Calculated properties

orthorhombic LiTl2PuF6 [#59] by r²SCAN+U -> magnitude of the spin contribution to the plutonium magnetic moment in the presence of SOC 4.17 Bohr magnetons, net spin moment μS from a spin-orbit calculation 4.86 μB per formula unit